Computed values

Li4Ga4S4TeSe3 [P1] by HSE06 → crystallographic density Dx 3.707 g/cm3, mean distance to the closest neighbouring atom 2.370 Å, a 6.702 Å, b 6.758 Å, cell length c 8.189 Å, mean interatomic distance between tellurium and its 4 nearest neighbouring atoms 2.644 Å